1. (001) BeP2 surface (#92), 8.5 Å film: PET-OMat-S (machine-learned potential) surface energy 0.73 J/m²
2. TiMnPtAl (F-43m): GGA-PBEsol (remark: doubtful: the gap is so narrow that the bands may be inverted) mean electron effective mass 0.76 electron masses
3. TaCaSr2O6 (#12): r²SCAN mean distance from Sr to its 12 nearest neighbours 2.974 Å
4. Al6IrSi2 (#157): HISS (remark: doubtful) density of states within about 0.4 eV of the Fermi level 0.198 states/eV per atom
5. Nb2Co3Zn2 (R-3m), (0001) surface, 19.0 Å film: PET-OMat-S (machine-learned potential) surface energy 1.04 J/m²
6. Al2Ag2S3Se (#5), Cl-for-S substitution (site 1 of 2), 1 in 12: HSE06 calculated widest gap near the Fermi level 2.496 eV, calculated gap between filled and empty levels 0.000 eV
7. Pd4HfTe5Se5 (#156), neutral vacancy on the Te sublattice (site 3 of 5), 45-atom cell: LDA density of states within about 0.4 eV of the Fermi level 0.434 states/eV per atom
8. (010) MoTa2Zr2C5 surface (#44), 6.8 Å film: GGA-PBEsol density of states within about 0.2 eV of the Fermi level 0.348 states/eV per atom
9. Zr6In2N (Fm-3m), O substituting for N, 1 in 4: HSE06 substitution energy -1.88 eV
10. (110) SnSe surface (#139), 6.0 Å film: mBEEF (remark: doubtful: it includes the strain energy of another functional's geometry) surface energy 0.08 J/m²
11. (110) ZnAuY2 surface (#225), 7.5 Å film: r²SCAN mean distance to the nearest neighbour 3.016 Å, distance between the film's outermost nuclei 5.265 Å, shortest distance between two atoms 2.875 Å
12. (100) CuSr2Ge2O7 surface (#113), 12.4 Å film: r²SCAN+D3(BJ) net magnetic moment 0.08 μB per atom
13. Ti4HfC2N3 (#12), neutral antisite N on the C sublattice, 30-atom cell: r²SCAN density of states within about 0.4 eV of the Fermi level 0.339 states/eV per atom
14. MnSr2TeO6 (#87): r²SCAN+rVV10 (remark: not the ground state) largest spin moment on one atom 4.291 μB
15. CoMnP6 (#12), neutral native P interstitial, 32-atom cell: GGA-PBEsol density of states within about 0.4 eV of the Fermi level 0.376 states/eV per atom, spin polarisation near the Fermi level -54.99 %, net spin moment of the cell 4.408 μB, largest spin moment on one atom 1.656 μB
16. AlSnS2 (R-3m), (11-20) surface, 3.5 Å film: MACE-MPA-0 (machine-learned potential) surface energy 0.20 J/m²